Calculated properties

| crystal | space group | case | observed | functional | remark | result |
|---|---|---|---|---|---|---|
| Zr2TiN2 | C2/m | (010) surface, 9.2 Å film | - | WC | doubtful: it includes the strain energy of another functional's geometry | γ_surf 1.9 J/m^2 |
| LaInOSe2 | P4/nmm, tetragonal | - | - | PBEsol+D3(BJ) | - | cell volume per atom 22 Å³ per atom |
| V-W-Cr compound VW3Cr4 | P4/mmm, tetragonal | - | - | HSEsol | - | computed bandgap 0.0 eV |
| Hf-Zr-Pd compound HfZr3Pd2 | P4mm, tetragonal | Zn substitutional on Pd (next to 8 Zr), 1/8 substitution | - | r2SCAN | - | ΔE_sub 1.0 eV |
| WSi5C5N | P1, triclinic | intermediate pair configuration | - | r2SCAN-L | doubtful: it includes the strain energy of another functional's geometry | energy of the pair relative to the two isolated defects -0.010 eV |
| Rh-Zn compound RhZn8 | I4/mmm, tetragonal | (100) facet, thickness t = 8.2 Å | - | PET-MAD-S 1.6 (machine-learned potential) | - | γ_surf 1.1 J/m^2 |
| Ti-V compound TiV5 | P2/m, monoclinic | - | - | SOGGA | - | cell volume per atom 13 Å³ per atom |
| CuAu-type CuInS2 | - | Na substitutional on In, 1/8 substitution | undoped CuInS2 (chalcopyrite, I-42d): band gap 1.5 eV (298 K) | HSE06 | - | computed largest Eg near the Fermi energy 1.299 eV; computed electronic gap between occupied and empty levels 0.000 eV |